According to r2SCAN+rVV10, the (331) surface of MgTe [F-43m, cubic] (remark: may be polar) has a surface energy of 0.65 J/m2.
At the HSE06 hybrid DFT level, Ca3LaHfTa3O14 [R-3m, rhombohedral] shows a volume of 13.3 Å³/atom.
According to r2SCAN+rVV10, MoTe3O9 [P31c, trigonal] has a mean linear thermal expansion at 300 K in the full quasi-harmonic approximation by r2SCAN of 12.8 10⁻⁶/K, a share of the positive part of the expansion at 300 K that modes with a negative Grüneisen parameter cancel, by r2SCAN of 2 %, a lowest thermal expansion in any direction at 300 K by r2SCAN of 10.1 10⁻⁶/K and a highest thermal expansion in any direction at 300 K by r2SCAN of 15.2 10⁻⁶/K.
According to r2SCAN, static, by perturbation theory, Rb2W3O9(SeO3) [P63, hexagonal] has a largest static d for like polarisations of 6.70 pm/V and a powder-averaged static d of 5.50 pm/V.
According to DD-r2SCANH with spin-orbit coupling, ZrSn3O8 [Pmmm, orthorhombic] has an excess of the least direct gap over the band gap by DD-r2SCANH of 0.00 eV.
At the r2SCAN meta-GGA level, the (11-21) surface of DySc2Ta3N6 [P63/mcm, hexagonal] shows a surface energy of 2.47 J/m2.
At the r2SCAN meta-GGA level, Ba4SrGe2N6 [Cc, monoclinic] shows a shear modulus of 29 GPa and a Young's modulus of 75 GPa.
At the r2SCAN+rVV10 level, Ti2Ta2Ga5Sb3 [P2] shows a density of 9.18 g/cm³, an energy above competing phases of 128 meV/atom, a cohesive energy of 4.41 eV/atom and a states at Fermi level of 0.29 per eV per atom.
According to r2SCAN meta-GGA, the (100) surface of RbAg2Au3 [Cmmm, orthorhombic] has a work function of 3.48 eV.
According to linear response in r2SCAN, Pd2PoTe [P-6m2, hexagonal] has an electron-phonon coupling λ in r2SCAN of 0.67.
According to vdW-DF-cx, MgZr3N2Cl6 [P3m1, trigonal] has a volume of 19.8 Å³/atom.
According to r2SCAN+U, BaCu30O16 [C222, orthorhombic] has a volume of 13.6 Å³/atom.
According to Ziman's formula (on r2SCAN's electron-phonon coupling, with PBEsol's spin-orbit correction), Mg3Ta3W2Au4 [P4/mmm, tetragonal] (spin-orbit: if heavy) has a rise of the phonon-limited resistivity with temperature at 300 K in r2SCAN, with any correction for spin-orbit coupling of 0.347 % per K.
At the revTPSS level, CaNiH3 [Pm-3m] shows a magnetic moment of 0.00 μB/atom.
According to r2SCAN meta-GGA, La6Ga24Sb29 [P-3m1, trigonal] has a formation energy of -0.46 eV/atom.
According to r2SCAN+U, Ag2MnO3 [P41212] has a magnetic moment of 0.50 μB/atom.
At the r2SCAN+rVV10 level, MgSnAs2 [P-4m2, tetragonal] shows a rise of the highest Raman-active line for 1% of linear compression of 13.5 cm⁻¹.
According to phonons alone in r2SCAN, at 300 K, ZrNb2Be2Ge2 [Immm] (spin-orbit: if heavy) has a phonon-limited resistivity at 300 K in r2SCAN, with any correction for spin-orbit coupling of 27.16 μΩ cm and a mean free path of electrons at 300 K in r2SCAN, with any correction for spin-orbit coupling of 12.4 nm.
According to r2SCAN meta-GGA, La3TiN4F [I4/mcm, tetragonal] has a shear modulus of 60 GPa and a Young's modulus of 156 GPa.
At the HSE06 hybrid DFT level, Ba6Gd2Te3O18 [R-3m] (temperature: 300) shows a share of the heat-carrying phonons' scattering that is by four-phonon collisions at 300 K by the Boltzmann equation in HSE06 of 26.1 % and a free path beyond which half of the heat is carried at 300 K by the Boltzmann equation in HSE06 of 1.9 nm.
According to r2SCAN meta-GGA, CaZn2Al2Ge2 [P-3m1, trigonal] has a density of 4.29 g/cm³, an energy above competing phases of 32 meV/atom, a cohesive energy of 3.17 eV/atom and a states at Fermi level of 0.12 per eV per atom.
According to r2SCAN meta-GGA, YTiRuO6 [P21/c, monoclinic] has a density of 5.41 g/cm³, an energy above competing phases of 7 meV/atom and a cohesive energy of 6.23 eV/atom.
According to HSE06 hybrid DFT, SrZnTaN3 [Cc, monoclinic] (remark: without LO-TO splitting) has a highest zone-center phonon of 894 cm-1.
According to r2SCAN meta-GGA, CaLaAgSe2S [Cmcm] has a volume of 24.1 Å³/atom.
According to r2SCAN meta-GGA, TiSn3O8 [Immm] has a volume of 11.7 Å³/atom.
At the r2SCAN meta-GGA level, VW6O12 [R-3, rhombohedral] shows a volume of 11.8 Å³/atom.
According to HSE06 hybrid DFT, RbCdAlTe3 [C2/c] has a volume of 37.4 Å³/atom.
According to HSE06 hybrid DFT, AlNbO3 [P-1, triclinic] has a computed least direct gap of 1.30 eV.
At the r2SCAN meta-GGA level, BaSiO3 [P-1] shows a formation energy of -3.21 eV/atom. Experimentally, BaSiO3 (P212121) has a formation enthalpy of -1623.6 kJ/mol (298 K).
At the r2SCAN meta-GGA level, cubic antiperovskite Sr3BiN shows a shear modulus of 40 GPa and a Young's modulus of 94 GPa.
According to r2SCAN+rVV10, Tl4BaTe7 [C2, monoclinic] has a density of 7.01 g/cm³, an energy above competing phases of 105 meV/atom and a cohesive energy of 2.87 eV/atom.
At the r2SCAN+rVV10 level, Ga4Te3Se3 [P1, triclinic] shows a bulk modulus of 33 GPa.